DFT results

CaMgHg2As2 (space group P1)
functional: LDA
remark: doubtful: it includes the strain energy of another functional's geometry
formation energy referenced to the C2/m phases of CaHgAs and MgHgAs: 40.51 meV atom⁻¹